Compound, System, Method, Remark, Adsorbate-induced vacuum level shift relative to the adsorbate-free surface [eV]
"amorphous Si₃N₄ with NH₂ and NH surface densities of 4.3 and 4.3 nm⁻², respectively", "reacted 2,2,6,6-tetramethyl-3,5-heptanedione (enol) (inserted into a surface Si-N bond), adsorbed at a surface density of 0.43 × 10¹⁴ per cm²", r2SCAN on r2SCAN+rVV10 geometries, "one small patch, and a learned potential made the glass; the surface is metastable, as it has a lower form; other products may be lower", 0.19
α-cristobalite SiO2(101) with 4.9 single silanols per nm², "adsorbed product of the step O-WF5* + AlMe3 → O-WMeF4* + AlMe2F (earlier: WF6 binds at O-H and loses F as HF), coverage 0.61 per nm²", r2SCAN on r2SCAN+rVV10 geometries, the product may have lower forms, 0.13
"Ge(100)-p(2×2) (clean, buckled dimers)", "reacted W(CO)6 (split into C5O5W (on Ge) and CO (on Ge)), adsorbed at a surface density of 0.78 × 10¹⁴ per cm²", r2SCAN on r2SCAN+rVV10 geometries, other products may be lower, 0.49
"hydroxylated α-Al2O3(0001), with 5.1 terminal OH and 5.1 bridging OH per nm²", "intact adsorbed acetic acid, coverage 0.73 per nm²", r2SCAN on r2SCAN+rVV10 geometries, a bond of the surface opens, -0.91
amorphous HfO₂ bearing 6.7 OH groups per square nanometer, "intact adsorbed CH2F2, adsorbed at a surface density of 0.84 × 10¹⁴ per cm²", r2SCAN on r2SCAN+rVV10 geometries, "one small patch, and a learned potential made the glass", -0.21
"Si₀.₅Ge₀.₅(100) with all dimers as OH–Si–Ge–H, alternating in orientation along the row", "intact adsorbed ClF3, adsorbed at a surface density of 0.82 × 10¹⁴ per cm²", r2SCAN on r2SCAN+rVV10 geometries, "one random arrangement of the alloy; at best metastable, as a reacted form is lower", 1.28
hydroxylated wurtzite ZnO(0001) with a bridging OH density of 5.6 × 10¹⁴ cm⁻², "adsorbed product of the step O-Sn(NMe2)3* + H2O → O-Sn(NMe2)2(OH)* + HNMe2 (earlier: Sn(NMe2)4 binds at O-H and loses NMe2 as HNMe2), adsorbed at a surface density of 0.92 × 10¹⁴ per cm²", r2SCAN on r2SCAN+rVV10 geometries, the slab has an unscreened polarization field; the product may have lower forms, 1.45